{"formula": "LaWN3", "sg": "C2/c", "xc": "r2SCAN", "⟨q_Bader⟩(La) [e]": 2.05, "⟨q_Bader⟩(W) [e]": 2.44, "⟨q_Bader⟩(N) [e]": -1.50}
{"formula": "Sc2Rh3Al", "sg": "P4/mmm", "xc": "r2SCAN", "Sc 3d partial density of states at the Fermi level per eV per Sc atom": 0.16, "Rh 4d partial density of states at the Fermi level per eV per Rh atom": 0.25, "Al 3p partial density of states at the Fermi level per eV per Al atom": 0.24}
{"formula": "C16H6AuCuF10N2", "sg": "P1", "xc": "r²SCAN+rVV10", "⟨q_Bader⟩(Cu) [e]": 0.78, "⟨q_Bader⟩(Au) [e]": 0.14, "⟨q_Bader⟩(C) [e]": 0.49, "⟨q_Bader⟩(N) [e]": -1.39, "⟨q_Bader⟩(H) [e]": 0.13, "⟨q_Bader⟩(F) [e]": -0.68}
{"formula": "Ba2Te3O8", "sg": "C2/c", "xc": "r²SCAN+rVV10", "electron occupation of the 5p subshell per barium atom": 5.9, "band center ε_5p − E_VBM of occupied Ba states [eV]": -10.08, "electron occupation of the 5s subshell per tellurium atom": 1.3, "band center ε_5s − E_VBM of occupied Te states [eV]": -7.68, "electron occupation of the 5p subshell per tellurium atom": 2.0, "band center ε_5p − E_VBM of occupied Te states [eV]": -3.55}
{"formula": "La2PdPt4As3", "sg": "P-4m2", "xc": "r2SCAN", "color coordinate L*": 74, "CIE a*": 0.00, "CIELAB b*": 4, "chroma (C*ab)": 4}
{"formula": "Ca4SbAs2", "sg": "I-42d", "xc": "r²SCAN+rVV10", "reflectance at 450 nm [%]": 37, "reflectance at 550 nm [%]": 27, "reflectance at 633 nm [%]": 18, "reflectance at 650 nm [%]": 17}
{"formula": "SrSc4", "sg": "I4/mmm", "xc": "r2SCAN", "electron occupation of the 3d subshell per scandium atom": 1.9, "occupied Sc 3d band center relative to the Fermi level [eV]": -0.90}
{"formula": "AuSb", "sg": "Cm", "xc": "r2SCAN", "reflectance at 450 nm [%]": 83, "reflectance at 550 nm [%]": 83, "reflectance at 633 nm [%]": 82, "reflectance at 650 nm [%]": 82}
{"formula": "CsAg2NbCl8", "sg": "P-1", "xc": "r²SCAN+rVV10 shifted to the HSE06 gap", "computed offset of the absorption onset above the band gap [eV]": 0.01, "direct absorption onset at α = 10 μm⁻¹ [eV]": 2.05, "linear absorption coefficient (direct transitions, 589 nm) [per μm]": 13, "ideal solar conversion efficiency of a 0.5 micron thick PV cell without phonon-assisted absorption [%]": 31.2}
{"formula": "Cs2BaNp2S7", "sg": "I4/mmm", "xc": "r²SCAN+rVV10", "absolute value of the spin moment μS at the Np site (SOC included) [μ_B]": 2.07}
{"formula": "Sr3Zn2P4", "sg": "C2/m", "xc": "GW (G₀W₀@HSE06)", "computed smallest direct band-gap energy Eg,dir [eV]": 0.66, "quasiparticle weight at the valence band maximum": 0.78, "quasiparticle residue at the bottom of the conduction band": 0.79}
{"formula": "Sr2AgSn6", "sg": "Amm2", "xc": "r2SCAN", "abs. cross section per particle volume (small sphere in water, 400–700 nm) [μm²/μm³]": 20, "abs. cross section per particle volume (small sphere in water, 700–1350 nm) [μm²/μm³]": 3.6}
{"formula": "Sr2Pt4In3Ga", "sg": "P-4m2", "xc": "r2SCAN", "Sr 4d partial density of states at the Fermi level per eV per Sr atom": 0.36, "Pt 5d partial density of states at the Fermi level per eV per Pt atom": 0.26, "In 5s partial density of states at the Fermi level per eV per In atom": 0.094, "In 5p partial density of states at the Fermi level per eV per In atom": 0.42, "Ga 4s partial density of states at the Fermi level per eV per Ga atom": 0.058, "Ga 4p partial density of states at the Fermi level per eV per Ga atom": 0.54}
{"formula": "Zr3Ni2Pt2As4", "sg": "Pm", "xc": "r2SCAN", "mean Bader basin volume V_Bader of Zr [Å3]": 13.6, "mean Bader basin volume V_Bader of Ni [Å3]": 12.8, "mean Bader basin volume V_Bader of Pt [Å3]": 21.2, "mean Bader basin volume V_Bader of As [Å3]": 20.2}
{"formula": "Pd3Au3Al", "sg": "Cmmm", "xc": "r2SCAN", "ρ × λ (worst axis) [×10⁻¹⁶ Ω m²]": 16.5}
{"formula": "V2OF5", "sg": "P1", "xc": "r²SCAN+U", "site-resolved magnetic moment (O) [μ_B]": -0.19}
{"formula": "C14H14CdCl2N2O", "sg": "P-1", "xc": "r²SCAN+rVV10", "me* at 24° from [01−1] [m0]": 6.9, "me* at 16° from [111] [m0]": 19, "effective mass mn* for electrons 20° away from the a axis [m0]": 48}
{"formula": "HfRuGa2", "sg": "P21/m", "xc": "r2SCAN", "computed band gap including spin-orbit coupling [eV]": 0.00}
{"formula": "Ti2Co21B6", "sg": "Fm-3m", "xc": "r2SCAN", "formation energy from the elements [eV atom⁻¹]": -0.2}
{"formula": "Tl2MoI6", "sg": "R-3", "xc": "r²SCAN+U+rVV10", "average volume per atom [Å³ per atom]": 38}
{"formula": "Sc3Ni8Ge", "sg": "R3m", "xc": "r2SCAN", "⟨q_Bader⟩(Sc) [e]": 1.54, "⟨q_Bader⟩(Ni) [e]": -0.54, "⟨q_Bader⟩(Ge) [e]": -0.28}
{"formula": "CaHf2Pd9", "sg": "P4/mmm", "xc": "r2SCAN", "abs. cross section per particle volume (small sphere in water, 400–700 nm) [μm²/μm³]": 8.5, "abs. cross section per particle volume (small sphere in water, 700–1350 nm) [μm²/μm³]": 3.1}
{"formula": "Sr2PdCuAs2", "sg": "P-6m2", "xc": "r2SCAN", "bulk modulus B [GPa]": 68}
{"formula": "CuSn2As3", "sg": "Cc", "xc": "r²SCAN+rVV10", "bulk modulus B [GPa]": 66}